Within HSE06+SOC, p-type carriers in 2H-GeSi is found to have a Seebeck coefficient at 300 K (doping 1e+18 per cm³) of 339 μV/K, a Seebeck coefficient at 300 K (doping 1e+19 per cm³) of 174 μV/K and a Seebeck coefficient at 300 K (doping 1e+20 per cm³) of 77 μV/K.
Within r2SCAN+SOC, p-type carriers in TbAgPb [P63mc, hexagonal] (remark: The undoped crystal's own electrons and holes change the coefficient by 10 μV/K or more up to 10²⁰ per cm³ at 300 K, up to 10²⁰ at 600 K and up to 10²¹ at 900 K, and the second set's often at heavier doping and lower temperature too. Those values, of which some even have their sign reversed, hang on the overlap, and on giving electrons and holes the same relaxation time. r2SCAN can close a real gap. In the DFT code and without spin-orbit coupling, HSE06 gives these bands no gap) is found to have a Seebeck coefficient at 300 K (doping 1e+18 per cm³) of -16 μV/K, a Seebeck coefficient at 300 K (doping 1e+19 per cm³) of -16 μV/K, a Seebeck coefficient at 300 K (doping 1e+20 per cm³) of -16 μV/K and a Seebeck coefficient at 300 K (doping 1e+21 per cm³) of 11 μV/K.
Within r2SCAN+SOC, electrons in Sr2TiO4 [P21/c] is found to have a Seebeck coefficient at 300 K (doping 1e+18 per cm³) of -549 μV/K, a Seebeck coefficient at 300 K (doping 1e+19 per cm³) of -356 μV/K, a Seebeck coefficient at 300 K (doping 1e+20 per cm³) of -197 μV/K and a Seebeck coefficient at 300 K (doping 1e+21 per cm³) of -107 μV/K.
Within r2SCAN+SOC, n-type carriers in olivine-type LiScSiO4 is found to have a Seebeck coefficient at 300 K (doping 1e+18 per cm³) of -688 μV/K, a Seebeck coefficient at 300 K (doping 1e+19 per cm³) of -490 μV/K, a Seebeck coefficient at 300 K (doping 1e+20 per cm³) of -301 μV/K and a Seebeck coefficient at 300 K (doping 1e+21 per cm³) of -148 μV/K.
Electrons in BiSiTe3 [P-31m] was studied in r2SCAN+SOC (remark: The undoped crystal's own electrons and holes change the coefficient by 10 μV/K or more up to 10¹⁸ per cm³ at 600 K and up to 10¹⁹ at 900 K, and the second set's often at heavier doping and lower temperature too. Those values hang on the gap, and on giving electrons and holes the same relaxation time. r2SCAN usually makes a gap too narrow. HSE06 gives these bands a gap of 0.34 eV), where its Seebeck coefficient at 300 K (doping 1e+18 per cm³) equals -263 μV/K, its Seebeck coefficient at 300 K (doping 1e+19 per cm³) equals -110 μV/K and its Seebeck coefficient at 300 K (doping 1e+20 per cm³) equals -46 μV/K.
Within HSE06+SOC, p-type carriers in MgH4C4O6 [C2/c, monoclinic] (remark: The holes are so heavy that they may hop rather than move in bands, which the calculation assumes) is found to have a Seebeck coefficient at 300 K (doping 1e+18 per cm³) of 737 μV/K, a Seebeck coefficient at 300 K (doping 1e+19 per cm³) of 539 μV/K, a Seebeck coefficient at 300 K (doping 1e+20 per cm³) of 340 μV/K and a Seebeck coefficient at 300 K (doping 1e+21 per cm³) of 140 μV/K.
P-type carriers in YP3O9 [Cc, monoclinic] was studied in HSE06+SOC (remark: The holes are so heavy that they may hop rather than move in bands, which the calculation assumes), where its Seebeck coefficient at 300 K (doping 1e+18 per cm³) equals 735 μV/K, its Seebeck coefficient at 300 K (doping 1e+19 per cm³) equals 537 μV/K, its Seebeck coefficient at 300 K (doping 1e+20 per cm³) equals 339 μV/K and its Seebeck coefficient at 300 K (doping 1e+21 per cm³) equals 144 μV/K.
Within r2SCAN+SOC, p-type carriers in ScIn(BO3)2 [R-3, rhombohedral] is found to have a Seebeck coefficient at 300 K (doping 1e+18 per cm³) of 681 μV/K, a Seebeck coefficient at 300 K (doping 1e+19 per cm³) of 483 μV/K, a Seebeck coefficient at 300 K (doping 1e+20 per cm³) of 288 μV/K and a Seebeck coefficient at 300 K (doping 1e+21 per cm³) of 119 μV/K.
Holes in Sc2S3 [P-1] was studied in r2SCAN+SOC, where its Seebeck coefficient at 300 K (doping 1e+18 per cm³) equals 502 μV/K, its Seebeck coefficient at 300 K (doping 1e+19 per cm³) equals 310 μV/K, its Seebeck coefficient at 300 K (doping 1e+20 per cm³) equals 146 μV/K and its Seebeck coefficient at 300 K (doping 1e+21 per cm³) equals 43 μV/K.
Within r2SCAN+SOC, holes in Sr2ZnWO6 [Fm-3m] is found to have a Seebeck coefficient at 300 K (doping 1e+18 per cm³) of 664 μV/K, a Seebeck coefficient at 300 K (doping 1e+19 per cm³) of 468 μV/K, a Seebeck coefficient at 300 K (doping 1e+20 per cm³) of 284 μV/K and a Seebeck coefficient at 300 K (doping 1e+21 per cm³) of 130 μV/K.
Within r2SCAN+SOC, p-type carriers in SrGaAlSe4 [P4/nbm, tetragonal] is found to have a Seebeck coefficient at 300 K (doping 1e+18 per cm³) of 628 μV/K, a Seebeck coefficient at 300 K (doping 1e+19 per cm³) of 430 μV/K, a Seebeck coefficient at 300 K (doping 1e+20 per cm³) of 234 μV/K and a Seebeck coefficient at 300 K (doping 1e+21 per cm³) of 66 μV/K.
P-type carriers in Bi2O2(SO3) [P1, triclinic] was studied in r2SCAN+SOC, where its Seebeck coefficient at 300 K (doping 1e+18 per cm³) equals 520 μV/K, its Seebeck coefficient at 300 K (doping 1e+19 per cm³) equals 324 μV/K, its Seebeck coefficient at 300 K (doping 1e+20 per cm³) equals 144 μV/K and its Seebeck coefficient at 300 K (doping 1e+21 per cm³) equals 47 μV/K.
Within HSE06+SOC, p-type carriers in LaInS3 [Pnma, orthorhombic] is found to have a Seebeck coefficient at 300 K (doping 1e+18 per cm³) of 628 μV/K, a Seebeck coefficient at 300 K (doping 1e+19 per cm³) of 430 μV/K, a Seebeck coefficient at 300 K (doping 1e+20 per cm³) of 236 μV/K and a Seebeck coefficient at 300 K (doping 1e+21 per cm³) of 72 μV/K.
Within HSE06+SOC, p-type carriers in anti-bixbyite Mg3N2 is found to have a Seebeck coefficient at 300 K (doping 1e+18 per cm³) of 782 μV/K, a Seebeck coefficient at 300 K (doping 1e+19 per cm³) of 584 μV/K, a Seebeck coefficient at 300 K (doping 1e+20 per cm³) of 385 μV/K and a Seebeck coefficient at 300 K (doping 1e+21 per cm³) of 184 μV/K.
Within r2SCAN+SOC, holes in Mg2NF [I41/amd] is found to have a Seebeck coefficient at 300 K (doping 1e+18 per cm³) of 709 μV/K, a Seebeck coefficient at 300 K (doping 1e+19 per cm³) of 510 μV/K, a Seebeck coefficient at 300 K (doping 1e+20 per cm³) of 313 μV/K and a Seebeck coefficient at 300 K (doping 1e+21 per cm³) of 123 μV/K.
Within HSE06+SOC, electrons in WGe2 [Pnma] is found to have a Seebeck coefficient at 300 K (doping 1e+18 per cm³) of 4 μV/K, a Seebeck coefficient at 300 K (doping 1e+19 per cm³) of 4 μV/K, a Seebeck coefficient at 300 K (doping 1e+20 per cm³) of 1 μV/K and a Seebeck coefficient at 300 K (doping 1e+21 per cm³) of -23 μV/K.
N-type carriers in CuGaTe2 [R3m, rhombohedral] was studied in r2SCAN+SOC (remark: The undoped crystal's own electrons and holes change the coefficient by 10 μV/K or more up to 10²⁰ per cm³ at 300 K, up to 10²⁰ at 600 K and up to 10²¹ at 900 K, and the second set's often at heavier doping and lower temperature too. Those values hang on the overlap, and on giving electrons and holes the same relaxation time. r2SCAN can close a real gap. HSE06 gives these bands no gap), where its Seebeck coefficient at 300 K (doping 1e+18 per cm³) equals -14 μV/K, its Seebeck coefficient at 300 K (doping 1e+19 per cm³) equals -15 μV/K, its Seebeck coefficient at 300 K (doping 1e+20 per cm³) equals -21 μV/K and its Seebeck coefficient at 300 K (doping 1e+21 per cm³) equals -33 μV/K.
Within r2SCAN+SOC, electrons in X2-Lu2SiO5 [C2/c] is found to have a Seebeck coefficient at 300 K (doping 1e+18 per cm³) of -397 μV/K, a Seebeck coefficient at 300 K (doping 1e+19 per cm³) of -207 μV/K and a Seebeck coefficient at 300 K (doping 1e+20 per cm³) of -65 μV/K.
Electrons in AgIn5Se4S4 [P-42m] was studied in r2SCAN+SOC (remark: The undoped crystal's own electrons and holes change the coefficient by 10 μV/K or more up to 10¹⁸ per cm³ at 900 K, and the second set's often at heavier doping and lower temperature too. Those values hang on the gap, and on giving electrons and holes the same relaxation time. r2SCAN usually makes a gap too narrow. HSE06 gives these bands a gap of 1.21 eV), where its Seebeck coefficient at 300 K (doping 1e+18 per cm³) equals -266 μV/K, its Seebeck coefficient at 300 K (doping 1e+19 per cm³) equals -103 μV/K and its Seebeck coefficient at 300 K (doping 1e+20 per cm³) equals -29 μV/K.
Electrons in RbVO3 [Pbcm] was studied in r2SCAN+SOC (remark: The electrons are so heavy that they may hop rather than move in bands, which the calculation assumes), where its Seebeck coefficient at 300 K (doping 1e+18 per cm³) equals -746 μV/K, its Seebeck coefficient at 300 K (doping 1e+19 per cm³) equals -548 μV/K, its Seebeck coefficient at 300 K (doping 1e+20 per cm³) equals -354 μV/K and its Seebeck coefficient at 300 K (doping 1e+21 per cm³) equals -182 μV/K.
N-type carriers in LiSr2SiO4F [P21/m, monoclinic] was studied in HSE06+SOC, where its Seebeck coefficient at 300 K (doping 1e+18 per cm³) equals -396 μV/K, its Seebeck coefficient at 300 K (doping 1e+19 per cm³) equals -206 μV/K and its Seebeck coefficient at 300 K (doping 1e+20 per cm³) equals -65 μV/K.
Electrons in PN2H [P212121] was studied in r2SCAN+SOC, where its Seebeck coefficient at 300 K (doping 1e+18 per cm³) equals -540 μV/K, its Seebeck coefficient at 300 K (doping 1e+19 per cm³) equals -347 μV/K, its Seebeck coefficient at 300 K (doping 1e+20 per cm³) equals -186 μV/K and its Seebeck coefficient at 300 K (doping 1e+21 per cm³) equals -56 μV/K.
N-type carriers in BN [P-6m2, hexagonal] was studied in HSE06+SOC, where its Seebeck coefficient at 300 K (doping 1e+18 per cm³) equals -657 μV/K, its Seebeck coefficient at 300 K (doping 1e+19 per cm³) equals -459 μV/K, its Seebeck coefficient at 300 K (doping 1e+20 per cm³) equals -263 μV/K and its Seebeck coefficient at 300 K (doping 1e+21 per cm³) equals -94 μV/K.
Within HSE06+SOC, electrons in CaHPO4·2H2O [Cc] is found to have a Seebeck coefficient at 300 K (doping 1e+18 per cm³) of -404 μV/K, a Seebeck coefficient at 300 K (doping 1e+19 per cm³) of -214 μV/K and a Seebeck coefficient at 300 K (doping 1e+20 per cm³) of -69 μV/K.